AuAl₂ (space group Fm3̄m), Arᵢ, in a 1 bar argon atmosphere, barring compound formation by r²SCAN (remark: not checked against measurements) => log10 of the solubility in Ar atoms per host atom (100 °C) -94.5, log10 of the solubility in Ar atoms per host atom (400 °C) -55.1, log10 of the solubility in Ar atoms per host atom (800 °C) -36.8